* MnCu₅P (P4/mmm): GGA-PBEsol DOS near EF (about ±0.2 eV) 0.478 states/eV per atom, spin polarisation in the vicinity of the Fermi level -23.09 %, largest local spin magnetic moment μ_spin 3.739 μ_B, magnetocrystalline anisotropy energy (positive for an easy axis) -0.013 meV per atom, magnetocrystalline anisotropy energy density (positive for an easy axis) -0.170 MJ/m³, atomic orbital magnetic moment (most magnetic element) 0.007 μ_B